Within rev-vdW-DF2 on r2SCAN+rVV10 geometries, one triplet O2 molecule in a-SiOCN (11 at.% H, Si₄₀O₄₀N₁₈C₁₀H₁₄ supercell) (site of lowest insertion energy in one supercell, nearest atom of the unperturbed glass 2.92 Å from its center, tightest contact O–H 2.56 Å) (remark: not checked against measurements; the glass is a bond-switching model; the search can miss sites where the gas takes an electron or reacts) is found to have a gas insertion energy E_ins (w.r.t. the free gas, negative for binding) of -0.30 eV.